## CrReO6 (P4/mmm), pressurized to 2.5 GPa
GGA-PBE results
N(E_F): 0.310 states/eV per atom

## LiLa3In4 (I4mm)
WC results
N(E_F): 0.850 states/eV per atom

## GeBiInSe4 (I-4m2)
GGA-PBE results
N(E_F): 0.225 states/eV per atom

## CuZnH3 (Pm-3m)
r²SCAN+D3(BJ) results
N(E_F): 0.172 states/eV per atom

## MgFeO2 (R-3m)
GGA-PBEsol results
N(E_F): 0.440 states/eV per atom
mean Fermi velocity ⟨v_F⟩: 2.465 10⁵ m/s
spin polarisation near the Fermi level: -100 %
maximum spin magnetic moment on a single atom: 3.390 μ_B

## Zn2AsI (P-6m2)
DFT-LDA results
N(E_F): 0.209 states/eV per atom
mean Fermi velocity ⟨v_F⟩: 5.858 10⁵ m/s

## PtSeTe (P3m1), pressurized to 3 GPa
optB88-vdW results
N(E_F): 0.346 states/eV per atom

## CdGeS2 (I4/mcm)
r²SCAN+rVV10 results
N(E_F): 0.356 states/eV per atom

## VWO5 (I4mm), pressurized to 6 GPa
GGA-PBE results
N(E_F): 0.303 states/eV per atom
spin polarisation near the Fermi level: 4.59 %

## Pd3PtGe2Ga2 (Pm)
RPBE results
N(E_F): 0.262 states/eV per atom

## PtPdZn2 (Pmmm), +2% biaxial strain in the (001) plane
WC results
N(E_F): 0.201 states/eV per atom
mean Fermi velocity ⟨v_F⟩: 11.07 10⁵ m/s
strain energy per atom: 10.69 meV per atom
half-trace of the in-plane stress tensor (compression negative): 5.750 GPa

## alpha-Ti2O3
r2SCAN meta-GGA results
N(E_F): 0.338 states/eV per atom

## Pb2BiTaO6 (P4/mmm)
r2SCAN meta-GGA results
N(E_F): 0.171 states/eV per atom

## Sr2Mn2ZnPb3 (I4mm)
GGA-PBE results
N(E_F): 0.805 states/eV per atom
spin polarisation near the Fermi level: -24.26 %
maximum spin magnetic moment on a single atom: 3.367 μ_B

## YInN2 (P4/mmm)
DFT-LDA results
N(E_F): 0.026 states/eV per atom
modulus of rigidity (Hill average): 111.6 GPa
Young's modulus (Voigt–Reuss–Hill average): 275.6 GPa
C11: 331.8 GPa
C12: 87.13 GPa
C13: 100.2 GPa

## NiS (Fm-3m), under biaxial strain of -0.5% in the (001) plane
BLYP results
N(E_F): 0.773 states/eV per atom
mean Fermi velocity ⟨v_F⟩: 6.201 10⁵ m/s
strain energy per atom: 0.560 meV per atom
half-trace of the in-plane stress tensor (compression negative): -1.135 GPa

## Ta2MoLi (Fm-3m)
DFT-LDA results
N(E_F): 0.844 states/eV per atom
mean Fermi velocity ⟨v_F⟩: 4.073 10⁵ m/s

## WPb2 (P6422)
GGA-PBE results
N(E_F): 0.808 states/eV per atom
modulus of rigidity (Hill average): 30.50 GPa
Young's modulus (Voigt–Reuss–Hill average): 82.44 GPa
C11: 116.6 GPa
C12: 63.48 GPa
C13: 79.81 GPa

## Sn (P63/mmc)
DFT-LDA results
N(E_F): 0.033 states/eV per atom

## Al2CS (R-3m)
RPBE results
N(E_F): 0.030 states/eV per atom

## TiTa (Cmmm), under biaxial strain of +0.5% in the (010) plane
r2SCAN meta-GGA results
N(E_F): 1.707 states/eV per atom
mean Fermi velocity ⟨v_F⟩: 3.582 10⁵ m/s
strain energy per atom: 0.474 meV per atom
half-trace of the in-plane stress tensor (compression negative): 0.959 GPa

## NiZnSn2 (P-3m1)
GGA-PBEsol results
N(E_F): 0.376 states/eV per atom
mean Fermi velocity ⟨v_F⟩: 9.049 10⁵ m/s
modulus of rigidity (Hill average): 39.94 GPa
Young's modulus (Voigt–Reuss–Hill average): 104.1 GPa
C11: 137.5 GPa
C12: 70.82 GPa

## La2NiZnS6 (R-3), pressurized to 2 GPa
GGA-PBE results
N(E_F): 0.446 states/eV per atom

## A15 V3Ga (Pm-3n)
GGA-PBE results
N(E_F): 2.156 states/eV per atom